DFT results

[SOGGA] TiZn2Si (#123), (001) plane strained biaxially by +2%: lowest zone-centre optic mode frequency (negative when imaginary) = 156.8 cm^-1
[N12] La3FeSb (#99): lowest zone-centre optic mode frequency (negative when imaginary) = 53.45 cm^-1
[PET-OMAD-S (machine-learned potential)] Ga3BAs2Sb2 (#25): lowest zone-centre optic mode frequency (negative when imaginary) = 49.07 cm^-1
[SevenNet-l3i5 (machine-learned potential)] Mg2Ga2O5 (R3m): lowest zone-centre optic mode frequency (negative when imaginary) = 67.16 cm^-1
[GGA-PBEsol] MgCd3SeTe3 (#25), -1% [010] uniaxial strain: lowest zone-centre optic mode frequency (negative when imaginary) = 31.15 cm^-1
[HSE] Co2N (Pnnm), +5.4% shear strain between [001] and [100]: lowest zone-centre optic mode frequency (negative when imaginary) = 148.2 cm^-1
[r²SCAN] EuCo2P2 (#139) (remark: doubtful: it relaxed to a cell whose proportions differ from the given one's by over 8%): lowest zone-centre optic mode frequency (negative when imaginary) = 106.4 cm^-1
[r²SCAN] Rh3Cu6InSn2 (#12), [010]–[100] shear strain: +4.5%: lowest zone-centre optic mode frequency (negative when imaginary) = 70.02 cm^-1